{"formula": "niobium dioxide (NbO₂)", "case": "neutral missing Nb atom in a sheet, supercell of 36 atoms at an in-plane biaxial strain of +1%", "xc": "DFT (PBEsol)", "remark": "doubtful", "work function φ [eV]": 7.0}